| compound | symmetry | system | functional | remark | result |
|---|---|---|---|---|---|
| (111) intrinsic stacking fault in a zinc-blende Ga$_{0.75}$In$_{0.25}$Sb random alloy | - | no solute redistribution | HSE06 on r²SCAN geometries | the same calculation in r2SCAN missed its lab check | stacking-fault energy γ$_{SF}$ 38.3 mJ/m² |
| zinc(II) sulfide | P6$_3$mc, no. 186 | twin-like I3 (T2) stacking fault on (0001) planes | DFT-r2SCAN | not checked against measurements | fault energy per unit area -13.8 mJ/m²; unrelaxed fault energy -13.4 mJ/m² |
| aluminium nitride | P6$_3$mc, no. 186 | I$_1$ stacking fault on (0001), biaxially compressed by 2% in the plane | HSE06 on r²SCAN geometries | not checked against measurements | fault energy per unit area 86.1 mJ/m² |
| TaC | Fm-3m | coherent twin boundary through the cations on (111) | RPBE on r²SCAN geometries | not checked against measurements | fault energy per unit area 211 mJ/m² |
| CdTe | F-43m | intrinsic stacking fault on (111), under 3% compressive strain along the plane's normal, counting the work against that constant stress | HSE06 on r²SCAN geometries | not checked against measurements | fault energy per unit area 12.7 mJ/m² |
| zinc(II) oxide | P6$_3$mc, no. 186 | inversion boundary (IDB* model) with (10$\bar{1}$0) boundary plane, 2% biaxial tensile strain in the plane | DFT-r2SCAN | not checked against measurements | fault energy per unit area 125 mJ/m² |
| indium(III) arsenide | F$\bar{4}$3m, no. 216 | (110) antiphase boundary, with lateral offset from the ideal structure, compressive in-plane strain of 2% along both axes | HSE06 on r²SCAN geometries | not checked against measurements | fault energy per unit area 463 mJ/m² |
| gallium(III) arsenide | F$\bar{4}$3m, no. 216 | (111) coherent twin boundary, rotation twin, 3% compression along the plane normal, enthalpy at that constant normal stress | LDA on r²SCAN geometries | not checked against measurements | fault energy per unit area 32.2 mJ/m² |